[ωB97X-D3(BJ)] TaBr5 + CH3SH → Ta(CH3S)Br4 + HBr TS (protolysis, gas phase), via the spin-singlet route: distance between the Ta and Br atoms of the bond being broken = 2.91 angstrom, Mayer bond order of the breaking Ta–Br bond = 0.44, distance between the H and S atoms of the bond being broken = 1.94 angstrom, Mayer bond order of the breaking H–S bond = 0.19, incipient Ta–S bond distance = 2.46 angstrom, Mayer bond order between the bond-forming Ta and S atoms = 0.99